compound; symmetry; system; theory; result
MgHgO2; #15; -; hybrid DFT (HSE06); "lattice constant a 12.45 Å; lattice constant b 3.154 Å; lattice constant c 5.747 Å; density 8.134 g/cm³; mean distance to the nearest neighbour 2.016 Å; β of the conventional cell 111.6 °"
Zr4C2O; #2; -; DFT (r2SCAN); "lattice constant a 3.277 Å; lattice constant b 5.685 Å; lattice constant c 6.350 Å"
FePt3Ni2; #65; -; DFT (r2SCAN); "lattice constant a 3.853 Å; lattice constant b 11.58 Å; lattice constant c 7.205 Å"
Ag9Cu; #123; -; DFT (r2SCAN); "lattice constant a 2.903 Å; lattice constant c 19.84 Å; density 10.27 g/cm³; mean distance to the nearest neighbour 2.833 Å; shortest distance between two atoms 2.679 Å"
1T-HfS2; P-3m1; Pt substituting for Hf, 1 in 9; r2SCAN+rVV10; "lattice constant a 3.605 Å; lattice constant c 5.888 Å; mean distance from the doped site to its 6 nearest neighbours 2.434 Å; change in volume per atom -1.276 %"
Ca2MgCu4; #140; -; DFT (r2SCAN); "lattice constant a 7.515 Å; lattice constant c 10.15 Å"
Hf2GeSb; P63/mmc; Bi substituting for Ge, 1 in 8; DFT (r2SCAN); "lattice constant a 3.965 Å; lattice constant c 13.16 Å; mean distance from the doped site to its 6 nearest neighbours 2.884 Å; change in volume per atom 1.772 %"
KGaPo2; #140; -; hybrid DFT (HSE06); "lattice constant a 8.855 Å; lattice constant c 7.189 Å; density 6.208 g/cm³; mean distance to the nearest neighbour 2.965 Å; shortest distance between two atoms 2.755 Å"
Ca2Cu2PAs; #187; -; DFT (r2SCAN); "lattice constant a 4.087 Å; lattice constant c 7.918 Å; density 4.540 g/cm³; mean distance to the nearest neighbour 2.593 Å; shortest distance between two atoms 2.359 Å"
Na2ScSbTe4; #10; Ti on the Sb site, substitution level 1/4; DFT (r2SCAN); "lattice constant a 7.464 Å; lattice constant b 4.292 Å; lattice constant c 7.867 Å; mean distance from the doped site to its 6 nearest neighbours 2.890 Å; change in volume per atom -1.817 %"
RbGaP; #12; -; DFT (r2SCAN); "lattice constant a 10.65 Å; lattice constant b 3.983 Å; lattice constant c 8.359 Å"
GeSi2C3; #8; Sb on the Si site (3-fold site), substitution level 1/12; DFT (r2SCAN); "lattice constant a 10.56 Å; lattice constant b 3.160 Å; lattice constant c 4.641 Å; mean distance from the doped site to its 3 nearest neighbours 2.148 Å; change in volume per atom 2.469 %"